DFT results

crystal, space group, system, method, remark, result
zinc-blende GaAs, F-43m, "Ga on As's site next to Si on As's site, charge -1", r2SCAN, "such values missed their lab check, which had only other elements; one k-point can split like atoms by about 0.3 eV", "Ga 2p EB(defective) − EB(pristine) in the initial-state picture for an atom 1.7 Å from the defect centre -0.20 eV; Ga 2p EB(defective) − EB(pristine) in the initial-state picture for an atom 2.0 Å from the defect centre -1.13 eV; initial-state chemical shift of the Ga 2p binding energy with respect to the defect-free host, averaged over 2 atoms located 3.0 Å from the center of the defect -0.88 eV; initial-state chemical shift of the Ga 2p binding energy with respect to the defect-free host, averaged over 2 atoms located 3.1 Å from the center of the defect -0.64 eV; Ga 2p EB(defective) − EB(pristine) in the initial-state picture for an atom 4.1 Å from the defect centre -0.64 eV; Ga 2p EB(defective) − EB(pristine) in the initial-state picture for an atom 4.2 Å from the defect centre -0.31 eV"
wurtzite GaN, -, "Ca dopant on a Ga site adjacent to a F dopant on a N site, in the q = -1 charge state", r2SCAN, "such values missed their lab check, which had only other elements", Ga 2p EB(defective) − EB(pristine) in the initial-state picture for an atom 3.5 Å from the defect centre -0.26 eV; Ga 2p EB(defective) − EB(pristine) in the initial-state picture for an atom 3.7 Å from the defect centre -0.47 eV; Ga 2p EB(defective) − EB(pristine) in the initial-state picture for an atom 4.2 Å from the defect centre -0.55 eV